First-principles data

Formula	Method	Shortest adsorbate-to-substrate C–Ir bond distance [Å]	Shortest adsorbate-to-substrate O–Ir bond distance [Å]	d_max(C-C) within the adsorbate [Å]	C-O bond length of the adsorbed species [Å]
Ir(111) with adsorbed CH2CHCH(CH2)O	rev-vdW-DF2	2.12	1.97	1.53	1.42